Simulation summary

1. Re₃Te₈Cl₃ (space group P2₁2₁2, No. 18): r²SCAN+rVV10 calculated least direct gap 0.97 eV, calculated band gap with spin-orbit coupling 0.89 eV
2. RhPtGe₂ (space group Pmc2₁, No. 26): r2SCAN formation energy -0.56 eV/atom
3. Cu₆AgGa (space group P-6m2, No. 187): r2SCAN nearest neighbours (Cu–Cu) 2.51 Å, nearest neighbours (Cu–Ag) 2.61 Å, nearest neighbours (Cu–Ga) 2.61 Å
4. Ag₃VSe₄ (space group P-43m, No. 215): HSE06 calculated band gap 1.57 eV
5. La₈IrPd₂ (space group C2/m, No. 12): r2SCAN bulk modulus 30 GPa
6. Ba₂Pt₆ZnP (space group R-3m, No. 166): r2SCAN field gradient Vzz (Ba) -6.71 ×10²¹ V/m², field gradient's asymmetry (Ba) 0.00, quadrupole coupling size (Ba) 38.3 MHz, highest NQR line (Ba) 19.1 MHz, field gradient Vzz (Zn) -9.52 ×10²¹ V/m², field gradient's asymmetry (Zn) 0.00
7. WMoTe₃Se (space group P-6m2, No. 187): r²SCAN+rVV10 field gradient Vzz (W) -17.4 ×10²¹ V/m², field gradient's asymmetry (W) 0.00, field gradient Vzz (Se) -11.4 ×10²¹ V/m², field gradient's asymmetry (Se) 0.00
8. La₁₂ScAl₃ (space group P4/mmm, No. 123): r2SCAN reflectance (450 nm) 70 %, reflectance (550 nm) 71 %, reflectance (633 nm) 70 %, reflectance (650 nm) 70 %
9. barium metaantimonate (BaSb₂O₆) (space group P-31m, No. 162): r2SCAN electron density of states mass 0.45 m_e, effective density of conduction states at 300 K 7.5e+18 per cm³, distance to the next conduction band 2.71 eV, hole mass 4.3 m_e, hole density of states mass 16 m_e, effective density of valence states at 300 K 1.5e+21 per cm³
10. Nb5VMn4 (space group P4/mmm): r2SCAN resistivity times mean free path along worst axis 23.5 ×10⁻¹⁶ Ω m²
11. C₈H₅F₃N₂O (space group P-1, No. 2): HSE06 calculated least direct gap 3.43 eV, calculated band gap with spin-orbit coupling 3.37 eV
12. K₂Mg₂SeS₂ (space group C2/m, No. 12): r²SCAN+rVV10 formation energy -1.51 eV/atom
13. C₈H₁₀N₄OS₂ (space group P2₁, No. 4): r²SCAN+rVV10 bulk over shear modulus 2.89, longitudinal sound speed 3.50 km/s, transverse sound speed 1.70 km/s, mean sound speed 1.92 km/s, Debye temperature 263 K, minimum lattice thermal conductivity 0.82 W/(m K)
14. Sc3Se4 (space group Cmmm): r2SCAN interband ε2 (0.5 eV) 0.47, interband ε2 (0.75 eV) 0.21, interband ε2 (1 eV) 0.29, interband ε2 (1.25 eV) 1.0, interband ε2 (1.5 eV) 1.2, interband ε2 (2 eV) 0.52
15. Ba₃Pt₄Sb₄ (space group Immm, No. 71): r²SCAN+rVV10 nearest neighbours (Pt–Sb) 2.63 Å, nearest neighbours (Ba–Pt) 3.41 Å, nearest neighbours (Ba–Sb) 3.51 Å
16. LaCu (space group Pnma, No. 62): r2SCAN width of hyperbolic range 0.00 eV, mean interband ε2 from 800 to 2500 nm 48